Calculated properties

The C–Ge complex (C_Ga–Ge_Ga) in hexagonal GaN was studied in HSE (remark: at or just beyond a band edge in HSE06), where its donor level (+1/0) above E_v equals 3.23 eV and its donor level (+1/0) below E_c equals -0.03 eV.
The (100) surface of W2C in Pnnm (ending in half a plane of C over W) was studied in r²SCAN, where its isotropic surface stress f (tensile positive) equals 2.2 N/m.
Within r²SCAN+rVV10 with HSE06 band edges, an interstitial Li atom (Liᵢ) in PtS₂ in R3̄m (in the growth limit that most favours this defect) is found to have a midgap formation energy of 0.51 eV.
GdTiO₃ in Pnma was studied in r²SCAN+U, where its net magnetic moment μ equals 1.20 Bohr magnetons per atom. Experimentally, it has a saturation moment per atom of 1.16 μB (at high field, magnetization).